Calculated properties

We ran r2SCAN with a full core hole on the O atom (of those within 4 Å) whose 1s level changes most at an O vacancy (charge +2) in amorphous mixed oxide of indium, gallium and zinc in the atomic proportions 2:1:3 (remark: such values missed their lab check; a learned potential made the glass; some sites include a lasting rearrangement of the glass) and found that its 1σ(ΔE_centroid) for O K-edge absorption over 30 sites is 0.29 eV, its O K-edge absorption centroid shift relative to the same atom without the defect, averaged over the 3 sites coordinated by 3 In and 1 Zn is -0.25 eV, its mean change in the first moment of the O K-edge absorption spectrum of each atom on introducing the defect, over the 5 O atoms bonded to 1 In, 1 Ga and 2 Zn is -0.07 eV and its O K-edge absorption centroid shift relative to the same atom without the defect, averaged over the 7 sites coordinated by 1 In and 3 Zn is 0.06 eV. When the O atom (of those within 4 Å) whose 1s level changes most at an O vacancy (charge 0) in amorphous mixed oxide of indium, gallium and zinc in the atomic proportions 1:4:1 is calculated with r2SCAN with half a core hole (remark: such values missed their lab check; a learned potential made the glass; some sites may ionize in a larger cell; some sites include a lasting rearrangement of the glass), the 1σ(ΔE_centroid) for O K-edge absorption over 32 sites is 0.24 eV, the O K-edge XAS centroid shift versus the same atom in the defect-free cell, averaged over 8 sites with 3 Ga neighbours is -0.02 eV, the O K-edge absorption centroid shift relative to the same atom without the defect, averaged over the 8 sites coordinated by 1 In and 2 Ga is -0.29 eV and the mean change in the first moment of the O K-edge absorption spectrum of each atom on introducing the defect, over the 3 O atoms bonded to 1 In, 1 Ga and 1 Zn is -0.03 eV.